According to harmonic transition-state theory on optB88-vdW//rev-vdW-DF2, the reaction MoCp(CO)2(NO)* → Mo(cyclo[CCHCHCHCH])(CO)2(NO)* + H* on Mo(110) precovered with 4.6 NH per nm² (1.75 nm² cell) (remark: the same calculation in rev-vdW-DF2 missed its lab check on clean surfaces' barriers; the barrier may be far too high, as the path may not begin at the reactant's lowest pose; may be too fast, as any rise to the separated fragments isn't counted) has a log10 of the reactive sticking coefficient at 300 °C, neglecting site blocking by the layer of 0.0.
According to harmonic transition-state theory on r²SCAN+rVV10//rev-vdW-DF2, the reaction Cu(dmap)2* → Cu(dmap)* + dmap* on Al-terminated θ-CuAl2(001) precovered with 16.4 H per nm² (1.83 nm² cell, dmap: 1-dimethylamino-2-propoxide) (remark: the same calculation in rev-vdW-DF2 missed its lab check on clean surfaces' barriers; the surface itself rearranges; the layer rearranges into a higher form than its reference, and a lower one may exist; may include a further rebuilding of the surface; may be too fast, as any rise to the separated fragments isn't counted) has a log10 of the reactive sticking coefficient at 300 °C, neglecting site blocking by the layer of 0.0.
According to harmonic transition-state theory on optB88-vdW//rev-vdW-DF2, CH₃OH* → CH₃O* + H* on Ru(10-15) already carrying 8.9 × 10¹⁴ O adatoms/cm² (1.35 nm² cell) (remark: the same calculation in rev-vdW-DF2 missed its lab check on clean surfaces' barriers; the layer rearranges into a higher form than its reference, and a lower one may exist; the search may have missed a lower arrangement of the layer; any barrier to entering the layer is left out) has a log10 of the reactive sticking coefficient at 300 °C, neglecting site blocking by the layer of -4.4.
According to harmonic transition-state theory on rev-vdW-DF2, Al(CH₃)₂Cl* → Al(CH₃)₂* + Cl* on RuAl(100), Al-terminated, 1.9 PF₃ nm⁻² precoverage (1.07 nm² cell) (remark: this method missed its lab check on clean surfaces' barriers; may be too fast, as any rise to the separated fragments isn't counted) has a log10 of the reactive sticking coefficient at 300 °C, neglecting site blocking by the layer of 0.0.
At the harmonic transition-state theory on rev-vdW-DF2 level, the reaction Ir(CH2CHCHCH2)(Cp)* → Ir(cyclo[CCHCHCHCH])(CH2CHCHCH2)* + H* on Ir(111) precovered with 1.9 (Cp) per nm² (1.61 nm² cell) (remark: this method missed its lab check on clean surfaces' barriers; the layer has a lower arrangement that the search missed; any barrier to entering the layer is left out; may be too fast, as any rise to the separated fragments isn't counted) shows a log10 of the reactive sticking coefficient at 300 °C, neglecting site blocking by the layer of 0.0.
According to harmonic transition-state theory on optB88-vdW//rev-vdW-DF2, the loss of one H atom from adsorbed CH₃OH to the Rh(111) surface, leaving CH₃O* and H*, at a PF₃ precoverage of 3.0 per nm² (1.01 nm² cell) (remark: the same calculation in rev-vdW-DF2 missed its lab check on clean surfaces' barriers; any barrier to entering the layer is left out) has a log10 of the reactive sticking coefficient at 300 °C, neglecting site blocking by the layer of -2.7.
According to harmonic transition-state theory on RPBE//rev-vdW-DF2, the reaction Si2H6* → SiH3SiH2* + H* on Si-terminated HfSi(210) (axes b < c < a) has a log10 of the fraction of gas-phase collisions with the surface that lead to reaction at 300 °C of -0.2.
At the harmonic transition-state theory on RPBE//rev-vdW-DF2 level, the elementary step Si₂H₆* → SiH₃SiH₂* + H* on the Si termination of tetragonal MoSi₂(112) at 8.1 nm⁻² Cl precoverage (1.24 nm² cell) (remark: the layer has a lower arrangement that the search missed; the saddle has no imaginary mode on a rigid slab; the surface itself rearranges; the layer rearranges into a higher form than its reference, and a lower one may exist; may include a further rebuilding of the surface) shows a log10 of the reactive sticking coefficient at 300 °C, neglecting site blocking by the layer of -19.2.